Simulation summary

Sm8HfPd7Sb16 (I-4m2, #119)
functional: r²SCAN
formation energy: -0.92 eV atom⁻¹